First-principles data

rhombohedral Sc₂InSe [R-3m] / DFT-r2SCAN / computed VBM–CBM gap: 0.0 eV